{"compound": "corundum (aluminium oxide)", "system": "yttrium substitutional on aluminum complexed with a chlorine substitutional on oxygen, charge +2, spin 1/2, about C1 symmetry, nucleus: Al with 6 O at 1.84 to 1.96 Å, 1.93 Å from the atom with the most spin", "method": "PBEsol on HSE06 geometries", "quadrupole coupling eQVzz/h of ²⁷Al [MHz]": 2.54, "net spin on the atom (in its Voronoi cell) [electrons]": -0.001}